Calculated properties

compound	space group	theory	remark	formation energy from the elements [eV/atom]
LuNi2P2	P-3m1	LDA	doubtful: it includes the strain energy of another functional's geometry	-1.00